Computed values

Task: estimate the MACE-MPA-0+D3(BJ) (machine-learned potential) result for La4N2O3 in Pnnm (remark: without LO-TO splitting).
Answer: highest zone-center phonon frequency 514 cm⁻¹